pyridine adsorbed on fluorinated bixbyite In2O3(111), with 10.1 F per nm² (associative (non-dissociative) adsorption at 0.56 nm⁻²) was studied in r2SCAN+rVV10 (remark: one of several forms of this termination), where its q_ads (Bader, net) equals 0.18 e and its shift in the local vacuum level above the surface upon adsorption equals -0.91 eV.
Within ωB97X-V, an intermediate in the gas-phase exchange of ligands between W(CH₃)₃Br₂ and Al(CH₃)₃ to give W(CH₃)₄Br and Al(CH₃)₂Br (spin doublet, holding both the reactant bond and the product bond) is found to have a Σq_Hirshfeld (atoms of reactant 1) of -0.04 e and a summed atomic spin populations Σρ_spin of the reactant 1 fragment of 0.96.
P42/nmc-phase Hf₀.₅Zr₀.₅O₂ whose cation sites are 3.12% Al and whose anion sites are 1.56% H (σ = 0, single SQS configuration, Zr₁₆Hf₁₅AlO₆₃H) was studied in DFT-LDA (remark: not checked against measurements; the cell is held, and may deform if free), where its one third of the trace of the optical dielectric tensor equals 5.39.
Within rev-vdW-DF2//r2SCAN+rVV10, the reaction NH2(surface) + 1/2 Br2(g) → Br(surface) + 1/2 N2(g) + H2(g) on AlN(101̄0) with 6.5 × 10¹⁴ NH₂ cm⁻² replaced by Br, starting from one NH₂ per top Al and one H per top N (surface unit cell of 0.93 nm²) (remark: not checked against measurements) is found to have an integral reaction energy at this coverage, averaged from zero coverage of -0.17 eV.
Within rev-vdW-DF2, the reaction TiCpCl3* + H* → TiCl3* + CpH* on Si/Ti-terminated Ti5Si3(0001) (remark: the program warned about an electronic state; a much lower path may exist; DFT didn't follow the whole path) is found to have a stretched Ti-C bond length in the TS geometry (bond breaking) of 2.26 Å, a C–H distance in the transition state, forming bond of 3.73 Å, a TS imaginary mode frequency with a frozen slab (absolute value) of 107 cm⁻¹, a net charge on the adsorbate at the saddle point (Bader partitioning) of -1.47 e and a zero-point energy contribution to the forward activation barrier of -0.08 eV.
Within HSE06-D3(BJ)//r2SCAN+rVV10, the reaction O-H* + O-SnI3* → (O)2SnI2* + HI (later ligand exchange; following O-H* + SnI4 → O-SnI3* + HI; the grafted Sn is bonded to one O of the surface) on amorphous SiO₂ with a surface OH density of 4.1 nm⁻² (1.45 nm² surface cell) (remark: not checked against measurements; one patch of a glass that a learned potential made) is found to have a ΔE_rxn (to separated products) of 1.65 eV, a ΔE to the adsorbed products (before desorption) of 1.17 eV and a ΔE for desorption of the volatile product of 0.47 eV.
An In atom (bonded to 6 O; 2.78 Å from the defect) at interstitial H (charge +1; as a hydroxyl; nearest metals In at 2.6 Å, Zn at 2.7 Å, In at 2.8 Å, In at 2.8 Å and Ga at 2.9 Å) in a-InGaZnO (In:Ga:Zn = 5:1:6) was studied in DFT (r2SCAN) (remark: such values missed their lab check, which had only other elements; a learned potential made the glass; the sign means little, as η is near 1), where its QCC C_Q for In-115 equals 213 MHz and its quadrupole asymmetry parameter η equals 0.94.
gaseous Zn(iPr)2 (name: diisopropylzinc) was studied in binary-encounter-Bethe (BEB) theory on G0W0 levels//ωB97X-D3(BJ) (remark: not checked against measurements), where its total electron-impact ionization cross section at 10 eV equals 0.323 Å², its total electron-impact ionization cross section at 12 eV equals 0.975 Å², its total electron-impact ionization cross section at 15 eV equals 3.19 Å², its total electron-impact ionization cross section at 20 eV equals 7.90 Å², its total electron-impact ionization cross section at 30 eV equals 14.6 Å² and its total electron-impact ionization cross section at 50 eV equals 20.1 Å².
interstitial Na near the interface of amorphous SiO2 on amorphous InGaZnO4 (1.7 Å into the amorphous SiO2 from interface 2, bonded to 5 O at charge +1, Fermi level at the VBM of amorphous InGaZnO4, against bcc Na) was studied in hybrid DFT (HSE06) (remark: one site in one model; a hybrid's energy for a metal is a doubtful reference; not checked against measurements), where its defect formation energy E_f for q = +1 equals -4.82 eV.
Within PBE0-D3(BJ)//ωB97X-D3(BJ), the gas-phase dissociative electron attachment e⁻ + GaMe3(py) → GaMe2(py)⁻ + CH3 (py: pyridine) (remark: not checked against measurements; a ground state's spin is unsure) is found to have a thermochemical threshold Eth(0 K) of 2.46 eV.
Within DFT (r2SCAN), P on In's site next to a vacancy of In in zinc-blende InP [F-43m] (charge -1) (remark: such values missed their lab check, which had only other elements; one k-point can split like atoms by about 0.3 eV) is found to have an initial-state P 2p BE shift vs. pristine bulk (one atom, 4.1 Å from defect center) of -0.86 eV, an initial-state P 2p BE shift vs. pristine bulk (one atom, 4.2 Å from defect center) of 0.70 eV, a ΔEB(In 3d) relative to the perfect crystal (initial state, mean of 4 atoms 5.4 Å from the defect centre) of -0.49 eV and an initial-state In 3d BE shift vs. pristine bulk (one atom, 6.1 Å from defect center) of -0.48 eV.
Within DFT (r2SCAN), an O atom (bonded to 1 Ga and 3 Zn at 1.97 to 2.00 Å) in a-GaZnO (Ga:Zn = 1:2) (defect-free quenched configuration #6) (remark: such values missed their lab check; a learned potential made the glass) is found to have a NQCC C_Q for ¹⁷O of -1.95 MHz and a quadrupole asymmetry parameter η of 0.51.
One impact of a neutral 50 eV Ar atom on fluorine-terminated silicon (100) in the 2×1 reconstruction (one F at each end of every dimer) (incident along the surface normal, on a trajectory passing 1.28 Å from the F atom 1.5 Å above the top and 1.26 Å from the Si atom at the top, substrate at 0 K, depth measured down from the topmost host atom, negative above it) was studied in r2SCAN molecular dynamics (remark: one trajectory, not a mean), where its projectile–nearest-atom separation at 27.9 fs equals 1.96 Å, its projectile–nearest-atom separation at 33.6 fs equals 1.57 Å, its projectile–nearest-atom separation at 34.9 fs equals 1.55 Å, its projectile–nearest-atom separation at 70.4 fs equals 2.37 Å, its projectile–nearest-atom separation at 159 fs equals 2.80 Å and its projectile–nearest-atom separation at 258 fs equals 2.54 Å.
Mn on Ge's site at the Lomer edge dislocation in Ge [Fd-3m] (Burgers vector 1/2⟨110⟩, line along ⟨110⟩, glide plane (001), core structure: 5/7 ring, one defect per 16.1 Å of line) was studied in DFT (r2SCAN) (remark: this method missed its lab check in Si; the crystal between the cell's cores is strongly sheared), where its segregation energy to the dislocation for charge state -2, sign chosen so that positive means attraction equals 1.41 eV.
Within r2SCAN ΔSCF on r2SCAN+rVV10 geometries, a surface Ti atom (bonded to 3 N, and to 2 O of the adsorbate; 0.9 Å above the adsorbate-free surface's top heavy atom) beside intact adsorbed RuO4 on fully NH-covered TiN(111), with NH on the N sites that continue the bulk lattice (adsorbate coverage of 1.08 per nm²) (remark: its lab check passed, but had no case like this; an idealized termination; a bond of the surface opens) is found to have a Ti 2p3/2 core-level shift with respect to the substrate line of 1.01 eV, a Ti 2p3/2 core-level shift excluding final-state screening, relative to the same line of the substrate of 0.19 eV and a final-state (screening) contribution to the Ti 2p3/2 binding energy shift from the substrate line of 0.82 eV.
Tungsten diffusion via vacancies in cubic AlOs [#221] (W substituting for Os together with an Os vacancy as the initial state, whose lowest-energy solute-vacancy complex places W on an Al site) was studied in optB86b-vdW on r2SCAN geometries (remark: the same calculation in r2SCAN missed its lab check; may not be converged with the cell's size; an upper bound), where its activation energy of diffusion at a fixed vacancy concentration equals 2.55 eV.